{"compound": "bare TiN(100) surface", "system": "reaction Mo(cht)(CO)3 → C10H7MoO3* + H* (by C-H scission, on the surface's metal atoms; Mo(cht)(CO)3 = tricarbonyl(cycloheptatriene)molybdenum) at a full inhibitor layer of trimethoxy(propyl)silane (bound by Si(nPr)(OMe)3 → SiC5H13O2* + CH3O*; 1.7 per nm²), 1.78 nm² cell", "method": "r2SCAN+rVV10", "remark": "an unconfirmed saddle", "Bader charge of the reacting C atom at the transition state [e]": -0.33, "Bader charge of the reacting H atom at the transition state [e]": -0.35}
{"compound": "bare Cu(111)", "system": "reaction [C8H17O3P]H* + RuO4 → [C8H17O3P]RuO3(OH)* at a full inhibitor layer of octylphosphonic acid (bound by OctPO3H2 → PC8H18O3* + ½ H2; 5.4 per nm²), less one molecule per cell,, 1.48 nm² cell", "method": "rev-vdW-DF2//r2SCAN+rVV10", "remark": "not checked against measurements; the reference layer relaxed to a lower form", "reaction energy (from the separated reactants to the adsorbed products) [eV]": -1.48}
{"compound": "amorphous SiO2 with 4.1×10¹⁴ OH/cm²", "system": "bis(ethylcyclopentadienyl)ruthenium adsorbed on a full inhibitor layer of (dimethylamino)dimethyl(octyl)silane (bound by SiMe2(nOct)(NMe2) + H* → SiC10H23* + C2H7N; 2.8 per nm²), 1.45 nm² cell, gas at 10 Pa", "method": "transition-state theory on optB88-vdW//r2SCAN+rVV10", "remark": "not checked against measurements; one patch of a glass that a learned potential made; the slab has a lower form; with estimated vibrations", "log10 of the equilibrium fractional coverage by the intact molecule, ignoring reactions (250 °C)": -1.4}
{"compound": "bare W(110)", "system": "inhibitor layer of (tert-butyl)(dimethylamino)dimethylsilane (bound by SiMe2(tBu)(NMe2) → SiC8H20N* + ½ H2), 1.48 nm² cell", "method": "RPBE//r2SCAN+rVV10", "remark": "r2SCAN+rVV10 missed its lab check on layers' densities and losses; its electronic state is in doubt", "reaction energy per added molecule (from 0 to 0.7 per nm²) [eV]": 0.61}
{"compound": "bare Mo(110)", "system": "reaction CoCp2 → C10H9Co* + H* (by C-H scission; CoCp2 = bis(cyclopentadienyl)cobalt), 1.12 nm² cell", "method": "RPBE//r2SCAN+rVV10", "remark": "r2SCAN+rVV10 missed its lab check on barriers; crowded by its periodic images; the adsorbed molecule has a nearly broken bond", "activation barrier (from the adsorbed state) [eV]": 0.51}
{"compound": "amorphous HfO2 with 6.7×10¹⁴ OH/cm²", "system": "reaction [C6H6N]* + Hf(OiPr)4 → OiPr* + [C6H6N]Hf(OiPr)3 (Hf(OiPr)4 = tetraisopropoxohafnium) at a full inhibitor layer of aniline (bound by aniline + OH* → C6H6N* + H2O; 4.2 per nm²), less one molecule per cell,, 1.19 nm² cell, gas at 10 Pa", "method": "transition-state theory on optB88-vdW//r2SCAN+rVV10", "remark": "not checked against measurements; crowded by its periodic images; from a constrained structure, not a true saddle; one patch of a glass that a learned potential made; with estimated vibrations", "Arrhenius activation energy of the reaction from the adsorbed state (250 °C) [eV]": 0.58, "log10 of the rate constant of the reaction from the adsorbed state in s⁻¹ (250 °C)": 3.6}
{"compound": "bare ruthenium(0001)", "system": "full inhibitor layer of octylphosphonic acid (bound by OctPO3H2 → PC8H18O3* + ½ H2), 1.57 nm² cell, 5.7 molecules per nm²", "method": "r2SCAN+rVV10", "remark": "some protons have moved", "fraction of the surface covered by the molecules' van der Waals spheres": 1, "diameter of the widest opening [Å]": 0.0, "mean height of the molecules' top atoms above the surface [Å]": 14.0}
{"compound": "amorphous Si3N4, surface groups: 4.3 NH2/nm² + 4.3 NH/nm²", "system": "reaction [C9H21NO3Si]H* + Ru(EtCp)2 → [C9H21NO3Si]Ru(EtCp)* + EtCpH (Ru(EtCp)2 = bis(ethylcyclopentadienyl)ruthenium) at a full inhibitor layer of (3-aminopropyl)triethoxysilane (bound by APTES → SiC9H22NO3* + H*; 1.7 per nm²), 1.16 nm² cell", "method": "HSE06-D3(BJ)//r2SCAN+rVV10", "remark": "not checked against measurements; a spectator ligand has slipped on or left its metal; its edge-sharing tetrahedra may be unusually reactive; one patch of a glass that a learned potential made; the reference layer relaxed to a lower form; the slab has a lower form", "reaction energy (from the separated reactants to the adsorbed products) [eV]": 2.81}